Within harmonic transition-state theory on rev-vdW-DF2, the decomposition of surface-bound SiH$_3$Cl to surface-bound SiH$_3$ and Cl on Si-terminated IrSi(011) (b < a < c) bearing an Si precoverage of 7.6 per nm² (1.57 nm² cell) (remark: this method missed its lab check on clean surfaces' barriers) is found to have a log10 of the forward rate constant in s⁻¹ (200 °C) of 6.2, a log10 of the forward rate constant in s⁻¹ (300 °C) of 7.2, a log10 of the forward rate constant in s⁻¹ (400 °C) of 7.8 and a log10 of the reaction probability per collision from the gas (300 °C) of -4.7.
Within harmonic transition-state theory on r²SCAN+rVV10//rev-vdW-DF2, the reaction AlHF* → AlH* + F* on Al-terminated D023-ZrAl3(110) (remark: the same calculation in rev-vdW-DF2 missed its lab check on barriers) is found to have a log10 of the forward rate constant in s⁻¹ (200 °C) of 8.0, a log10 of the forward rate constant in s⁻¹ (300 °C) of 8.9, a log10 of the forward rate constant in s⁻¹ (400 °C) of 9.6 and a log10 of the backward rate constant in s⁻¹ (300 °C, per site at unit coverages) of 9.2.